DFT results

gas-phase reaction BiCl2(NCO) → BiCl2 + NCO by a collision-limit estimate on PBE0-D3(BJ) (remark: not checked against measurements) => log10 of an upper bound on the high-pressure rate constant in s⁻¹ (200 °C) -13.2, log10 of an upper bound on the high-pressure rate constant in s⁻¹ (300 °C) -7.7, log10 of an upper bound on the high-pressure rate constant in s⁻¹ (400 °C) -3.9
gas-phase reaction HfF(NMe2)3 → Hf(NMe2)3 + F by a collision-limit estimate on PBE0-D3(BJ) (remark: not checked against measurements) => log10 of an upper bound on the high-pressure rate constant in s⁻¹ (200 °C) -56.1, log10 of an upper bound on the high-pressure rate constant in s⁻¹ (300 °C) -43.3, log10 of an upper bound on the high-pressure rate constant in s⁻¹ (400 °C) -34.3
gas-phase reaction Cr(PF3)3 → Cr(PF3)2 + PF3 by a collision-limit estimate on ωB97M-V//PBE0-D3(BJ) (remark: not checked against measurements; a ground state's spin is unsure) => log10 of an upper bound on the high-pressure rate constant in s⁻¹ (200 °C) 8.2, log10 of an upper bound on the high-pressure rate constant in s⁻¹ (300 °C) 9.9, log10 of an upper bound on the high-pressure rate constant in s⁻¹ (400 °C) 11.2
gas-phase reaction HfCl → Hf + Cl by a collision-limit estimate on CCSD(T)//PBE0-D3(BJ) (remark: not checked against measurements; spin-orbit coupling is treated only roughly) => log10 of an upper bound on the high-pressure rate constant in s⁻¹ (200 °C) -37.3, log10 of an upper bound on the high-pressure rate constant in s⁻¹ (300 °C) -28.2, log10 of an upper bound on the high-pressure rate constant in s⁻¹ (400 °C) -21.8
gas-phase reaction NbCl4(NEt2) → NbCl4 + NEt2 by a collision-limit estimate on ωB97M-V//PBE0-D3(BJ) (remark: not checked against measurements; unsure, as CCSD(T) disagrees) => log10 of an upper bound on the high-pressure rate constant in s⁻¹ (200 °C) -5.5, log10 of an upper bound on the high-pressure rate constant in s⁻¹ (300 °C) -1.1, log10 of an upper bound on the high-pressure rate constant in s⁻¹ (400 °C) 2.0
gas-phase reaction SiF3(hfac) → SiF3 + hfac, hfac: hexafluoroacetylacetonato by a collision-limit estimate on ωB97M-V//PBE0-D3(BJ) (remark: not checked against measurements) => log10 of an upper bound on the high-pressure rate constant in s⁻¹ (200 °C) -29.6, log10 of an upper bound on the high-pressure rate constant in s⁻¹ (300 °C) -20.8, log10 of an upper bound on the high-pressure rate constant in s⁻¹ (400 °C) -14.6
gas-phase reaction Ga(OtBu)3 → Ga(OtBu)2 + OtBu by a collision-limit estimate on r2SCAN-D4//PBE0-D3(BJ) (remark: not checked against measurements) => log10 of an upper bound on the high-pressure rate constant in s⁻¹ (200 °C) -18.1, log10 of an upper bound on the high-pressure rate constant in s⁻¹ (300 °C) -11.3, log10 of an upper bound on the high-pressure rate constant in s⁻¹ (400 °C) -6.5
gas-phase reaction [Bi(OMe)3]2 → 2 Bi(OMe)3 by a collision-limit estimate on PBE0-D3(BJ) (remark: not checked against measurements; at the collision or kT/h limit) => log10 of an upper bound on the high-pressure rate constant in s⁻¹ (400 °C) 13.1
gas-phase reaction IrCp(CO)(PEt3) → IrCp(PEt3) + CO by a collision-limit estimate on r2SCAN-D4//PBE0-D3(BJ) (remark: not checked against measurements; a species has a lower, rearranged form) => log10 of an upper bound on the high-pressure rate constant in s⁻¹ (200 °C) -16.5, log10 of an upper bound on the high-pressure rate constant in s⁻¹ (300 °C) -10.2, log10 of an upper bound on the high-pressure rate constant in s⁻¹ (400 °C) -5.8
gas-phase reaction PbBr → Pb + Br by a collision-limit estimate on ωB97M(2)//PBE0-D3(BJ) (remark: not checked against measurements; spin-orbit coupling is treated only roughly) => log10 of an upper bound on the high-pressure rate constant in s⁻¹ (200 °C) -14.9, log10 of an upper bound on the high-pressure rate constant in s⁻¹ (300 °C) -10.0, log10 of an upper bound on the high-pressure rate constant in s⁻¹ (400 °C) -6.4
gas-phase reaction InMe2(SiH3) → InMe2 + SiH3 by a collision-limit estimate on ωB97M(2)//PBE0-D3(BJ) (remark: not checked against measurements) => log10 of an upper bound on the high-pressure rate constant in s⁻¹ (200 °C) -11.7, log10 of an upper bound on the high-pressure rate constant in s⁻¹ (300 °C) -6.6, log10 of an upper bound on the high-pressure rate constant in s⁻¹ (400 °C) -3.1
the gas-phase reaction SiF3(NHMe) → SiF3 + NHMe by a collision-limit estimate on CCSD(T)//PBE0-D3(BJ) (remark: not checked against measurements) => log10 of an upper bound on the high-pressure rate constant in s⁻¹ (200 °C) -33.2, log10 of an upper bound on the high-pressure rate constant in s⁻¹ (300 °C) -24.1, log10 of an upper bound on the high-pressure rate constant in s⁻¹ (400 °C) -17.8
gas-phase reaction GeH3I → GeH2I + H by a collision-limit estimate on PBE0-D3(BJ) (remark: not checked against measurements) => log10 of an upper bound on the high-pressure rate constant in s⁻¹ (200 °C) -18.7, log10 of an upper bound on the high-pressure rate constant in s⁻¹ (300 °C) -12.4, log10 of an upper bound on the high-pressure rate constant in s⁻¹ (400 °C) -8.0
gas-phase reaction GaCl3(PMe3) → GaCl3 + PMe3 by a collision-limit estimate on CCSD(T)//PBE0-D3(BJ) (remark: not checked against measurements) => log10 of an upper bound on the high-pressure rate constant in s⁻¹ (200 °C) 2.2, log10 of an upper bound on the high-pressure rate constant in s⁻¹ (300 °C) 5.0, log10 of an upper bound on the high-pressure rate constant in s⁻¹ (400 °C) 7.0
gas-phase reaction Al(NEt2)3 → Al(NEt2)2 + NEt2 by a collision-limit estimate on ωB97M(2)//PBE0-D3(BJ) (remark: not checked against measurements) => log10 of an upper bound on the high-pressure rate constant in s⁻¹ (200 °C) -21.8, log10 of an upper bound on the high-pressure rate constant in s⁻¹ (300 °C) -14.4, log10 of an upper bound on the high-pressure rate constant in s⁻¹ (400 °C) -9.2
gas-phase reaction GeH2Br2 → GeHBr2 + H by a collision-limit estimate on ωB97M-V//PBE0-D3(BJ) (remark: not checked against measurements) => log10 of an upper bound on the high-pressure rate constant in s⁻¹ (200 °C) -18.9, log10 of an upper bound on the high-pressure rate constant in s⁻¹ (300 °C) -12.6, log10 of an upper bound on the high-pressure rate constant in s⁻¹ (400 °C) -8.2
gas-phase reaction HfCp2(NEtMe)2 → HfCp2(NEtMe) + NEtMe by a collision-limit estimate on r2SCAN-D4//PBE0-D3(BJ) (remark: not checked against measurements) => log10 of an upper bound on the high-pressure rate constant in s⁻¹ (200 °C) -10.3, log10 of an upper bound on the high-pressure rate constant in s⁻¹ (300 °C) -4.9, log10 of an upper bound on the high-pressure rate constant in s⁻¹ (400 °C) -1.1
gas-phase reaction SiF3(OAc) → SiF3 + OAc by a collision-limit estimate on r2SCAN-D4//PBE0-D3(BJ) (remark: not checked against measurements) => log10 of an upper bound on the high-pressure rate constant in s⁻¹ (200 °C) -32.9, log10 of an upper bound on the high-pressure rate constant in s⁻¹ (300 °C) -23.8, log10 of an upper bound on the high-pressure rate constant in s⁻¹ (400 °C) -17.3
the gas-phase reaction Ir(iPr-fmd)3 → Ir(iPr-fmd)2 + iPr-fmd, iPr-fmd: N,N'-diisopropylformamidinato by a collision-limit estimate on PBE0-D3(BJ) (remark: not checked against measurements) => log10 of an upper bound on the high-pressure rate constant in s⁻¹ (200 °C) -7.6, log10 of an upper bound on the high-pressure rate constant in s⁻¹ (300 °C) -2.3, log10 of an upper bound on the high-pressure rate constant in s⁻¹ (400 °C) 1.5
gas-phase reaction CaF2 → CaF + F by a collision-limit estimate on r2SCAN-D4//PBE0-D3(BJ) (remark: not checked against measurements) => log10 of an upper bound on the high-pressure rate constant in s⁻¹ (200 °C) -48.7, log10 of an upper bound on the high-pressure rate constant in s⁻¹ (300 °C) -37.4, log10 of an upper bound on the high-pressure rate constant in s⁻¹ (400 °C) -29.4
gas-phase reaction Ir(CO)4 → Ir(CO)3 + CO by a collision-limit estimate on PBE0-D3(BJ) (remark: not checked against measurements) => log10 of an upper bound on the high-pressure rate constant in s⁻¹ (200 °C) 2.3, log10 of an upper bound on the high-pressure rate constant in s⁻¹ (300 °C) 5.1, log10 of an upper bound on the high-pressure rate constant in s⁻¹ (400 °C) 7.1
gas-phase reaction W(CO)5(py) → W(CO)4(py) + CO, py: pyridine by a collision-limit estimate on CCSD(T)//PBE0-D3(BJ) (remark: not checked against measurements) => log10 of an upper bound on the high-pressure rate constant in s⁻¹ (200 °C) 0.3, log10 of an upper bound on the high-pressure rate constant in s⁻¹ (300 °C) 3.5, log10 of an upper bound on the high-pressure rate constant in s⁻¹ (400 °C) 5.7
gas-phase reaction Mo(cod)(CO)4 → Mo(cod)(CO)3 + CO, cod: 1,5-cyclooctadiene by a collision-limit estimate on CCSD(T)//PBE0-D3(BJ) (remark: not checked against measurements) => log10 of an upper bound on the high-pressure rate constant in s⁻¹ (200 °C) 1.9, log10 of an upper bound on the high-pressure rate constant in s⁻¹ (300 °C) 4.8, log10 of an upper bound on the high-pressure rate constant in s⁻¹ (400 °C) 6.8
gas-phase reaction BH2Br → BHBr + H by a collision-limit estimate on ωB97M(2)//PBE0-D3(BJ) (remark: not checked against measurements) => log10 of an upper bound on the high-pressure rate constant in s⁻¹ (200 °C) -31.4, log10 of an upper bound on the high-pressure rate constant in s⁻¹ (300 °C) -22.9, log10 of an upper bound on the high-pressure rate constant in s⁻¹ (400 °C) -17.0
the gas-phase reaction TeEtCl → TeCl + Et by a collision-limit estimate on PBE0-D3(BJ) (remark: not checked against measurements; spin-orbit coupling is treated only roughly) => log10 of an upper bound on the high-pressure rate constant in s⁻¹ (200 °C) -4.8, log10 of an upper bound on the high-pressure rate constant in s⁻¹ (300 °C) -0.7, log10 of an upper bound on the high-pressure rate constant in s⁻¹ (400 °C) 2.1
gas-phase reaction TaHF4 → TaHF3 + F by a collision-limit estimate on ωB97M(2)//PBE0-D3(BJ) (remark: not checked against measurements) => log10 of an upper bound on the high-pressure rate constant in s⁻¹ (200 °C) -46.6, log10 of an upper bound on the high-pressure rate constant in s⁻¹ (300 °C) -35.3, log10 of an upper bound on the high-pressure rate constant in s⁻¹ (400 °C) -27.4
gas-phase reaction NbEtF4 → NbF4 + Et by a collision-limit estimate on PBE0-D3(BJ) (remark: not checked against measurements) => log10 of an upper bound on the high-pressure rate constant in s⁻¹ (200 °C) -3.6, log10 of an upper bound on the high-pressure rate constant in s⁻¹ (300 °C) 0.5, log10 of an upper bound on the high-pressure rate constant in s⁻¹ (400 °C) 3.3
gas-phase reaction SCl → S + Cl by a collision-limit estimate on ωB97M-V//PBE0-D3(BJ) (remark: not checked against measurements) => log10 of an upper bound on the high-pressure rate constant in s⁻¹ (200 °C) -17.1, log10 of an upper bound on the high-pressure rate constant in s⁻¹ (300 °C) -11.5, log10 of an upper bound on the high-pressure rate constant in s⁻¹ (400 °C) -7.6
gas-phase reaction AsHMe2 → AsMe2 + H by a collision-limit estimate on PBE0-D3(BJ) (remark: not checked against measurements) => log10 of an upper bound on the high-pressure rate constant in s⁻¹ (200 °C) -15.7, log10 of an upper bound on the high-pressure rate constant in s⁻¹ (300 °C) -10.0, log10 of an upper bound on the high-pressure rate constant in s⁻¹ (400 °C) -6.1
gas-phase reaction InMe3(thf) → InMe3 + THF, thf: tetrahydrofuran by a collision-limit estimate on ωB97M(2)//PBE0-D3(BJ) (remark: not checked against measurements) => log10 of an upper bound on the high-pressure rate constant in s⁻¹ (200 °C) 11.6, log10 of an upper bound on the high-pressure rate constant in s⁻¹ (300 °C) 12.8
gas-phase reaction Ir(acac)(CO)2 → Ir(CO)2 + acac, acac: acetylacetonato by a collision-limit estimate on PBE0-D3(BJ) (remark: not checked against measurements; spin-orbit coupling is treated only roughly) => log10 of an upper bound on the high-pressure rate constant in s⁻¹ (200 °C) -27.1, log10 of an upper bound on the high-pressure rate constant in s⁻¹ (300 °C) -18.8, log10 of an upper bound on the high-pressure rate constant in s⁻¹ (400 °C) -13.0
gas-phase reaction Pd(tfac)2 → Pd(tfac) + tfac, tfac: trifluoroacetylacetonato by a collision-limit estimate on CCSD(T)//PBE0-D3(BJ) (remark: not checked against measurements) => log10 of an upper bound on the high-pressure rate constant in s⁻¹ (200 °C) -16.9, log10 of an upper bound on the high-pressure rate constant in s⁻¹ (300 °C) -10.0, log10 of an upper bound on the high-pressure rate constant in s⁻¹ (400 °C) -5.2